- lanthanum hafnium oxide La$_2$Hf$_5$O$_{13}$ (P1): r2SCAN net magnetization 0.0 μB per atom
- magnesium beryllium selenide Mg$_3$BeSe$_4$ (P$\bar{4}$3m): r2SCAN+rVV10 net magnetization 0.0 μB per atom
- bismuth tin iodide Bi$_2$Sn$_5$I$_{10}$ (R$\bar{3}$m): HSE06 calculated minimum direct energy gap 0.59 eV
- CsFeF4 (I41/a): r2SCAN+U net magnetization 0.0 μB per atom
- manganese palladium arsenide Mn$_2$PdAs (P2$_1$/m): r2SCAN net magnetization 0.0 μB per atom
- scandium rhodium aluminum silicide ScRh$_4$Al$_4$Si$_4$ (I4/mmm): PBE calculated energy band gap 0.0 eV
- FrKS3 (Cmc21): r2SCAN+rVV10 V/N 31 Å^3/atom
- CoPO4 (P3121): r2SCAN+U calculated minimum direct energy gap 1.57 eV